Simulation summary

According to r2SCAN+U+rVV10, Sr₂Co₂O₅ (Pnma) has a current spin polarization along the optimal direction of 0.0 %, a maximal altermagnetic spin-splitting energy of 0.00 eV, an avg. altermagnetic splitting ΔE_avg of 0.000 eV and an altermagnetic (AM) stabilisation energy ΔE = min(E_non-AM) − min(E_AM) of -4.5 meV per magnetic atom.